Computed values

| Crystal | Space group | Functional | Result |
|---|---|---|---|
| Mg9InSn2 | P4/mmm, No. 123 | r²SCAN | elastic constant (C11) 86.7 GPa; elastic constant (C12) 28.0 GPa; elastic constant (C13) 26.1 GPa; elastic constant (C33) 90.7 GPa; elastic constant (C44) 23.8 GPa; elastic constant (C66) 24.5 GPa |
| FePd | P4/nmm, No. 129 | r²SCAN | elastic constant (C11) 209 GPa; elastic constant (C12) 145 GPa; elastic constant (C13) 160 GPa; elastic constant (C33) 195 GPa; elastic constant (C44) 93.7 GPa; elastic constant (C66) 67.3 GPa |
| Sb8Se3S9 | P-1, No. 2 | r2SCAN+rVV10 | elastic constant (C44) 15.2 GPa; elastic constant (C55) 7.4 GPa; elastic constant (C66) 30.8 GPa; elastic constant (C14) 0.2 GPa; elastic constant (C15) -0.4 GPa; elastic constant (C16) 0.2 GPa |
| Mn3Fe2Ti(PO4)6 | P1, No. 1 | r2SCAN+U | elastic constant (C44) 58.6 GPa; elastic constant (C55) 54.0 GPa; elastic constant (C66) 50.3 GPa; elastic constant (C14) -0.1 GPa; elastic constant (C15) -9.2 GPa; elastic constant (C16) -0.7 GPa |
| NaScB2O5 | P2_1/c, No. 14 | r²SCAN | elastic constant (C46) 11.3 GPa |
| Ta3NbC | C2/m, No. 12 | r²SCAN | elastic constant (C44) 104 GPa; elastic constant (C55) 66.4 GPa; elastic constant (C66) 70.9 GPa; elastic constant (C15) 26.7 GPa; elastic constant (C25) -5.7 GPa; elastic constant (C35) -17.8 GPa |
| perovskite NaUO3 | - | r2SCAN+U | elastic constant (C44) 44.2 GPa; elastic constant (C55) 87.3 GPa; elastic constant (C66) 46.0 GPa |
| GaPTeSe3 | P1, No. 1 | r2SCAN+rVV10 | elastic constant (C24) -4.5 GPa; elastic constant (C25) 3.0 GPa; elastic constant (C26) -2.6 GPa; elastic constant (C34) -2.9 GPa; elastic constant (C35) 3.2 GPa; elastic constant (C36) 1.2 GPa |
| Ca2YMoO6 | P21/c | r2SCAN+U | elastic constant (C44) 70.6 GPa; elastic constant (C55) 62.9 GPa; elastic constant (C66) 88.7 GPa; elastic constant (C15) 1.5 GPa; elastic constant (C25) -10.0 GPa; elastic constant (C35) 4.6 GPa |
| Y3Pd4Al7 | C2/m, No. 12 | r²SCAN | elastic constant (C46) 1.0 GPa |
| C10H14Br2ClN | P-1, No. 2 | r2SCAN+rVV10 | elastic constant (C45) -0.4 GPa; elastic constant (C46) 0.6 GPa; elastic constant (C56) 0.6 GPa |
| Tl2Zn(H2P2O7)2·2H2O | P-1, No. 2 | r²SCAN | elastic constant (C45) 0.3 GPa; elastic constant (C46) 0.6 GPa; elastic constant (C56) 0.5 GPa |